Q: What does r²SCAN give for Sc3ZrO (P4/mmm)?
A: The shear modulus is 37 GPa and the elastic modulus (E) is 98 GPa.

Q: What does r2SCAN+rVV10 give for SrAu2SiSe4 (I222)?
A: The shear modulus is 11 GPa and the elastic modulus (E) is 29 GPa.